DFT results

We ran DFT (r2SCAN) on Sc2AuGe2 (P4/mbm) and found that its states at the Fermi level is 0.46 per eV per atom.

When Pd5PtSn4 (Immm) is calculated with DFT (r2SCAN), the states at the Fermi level is 0.27 per eV per atom.

We ran DFT (r2SCAN) on Sc2RhCuGa4 (Amm2) and found that its states at the Fermi level is 0.38 per eV per atom.

When Mg8Al3 (P-1) is calculated with DFT (r2SCAN), the states at the Fermi level is 0.35 per eV per atom.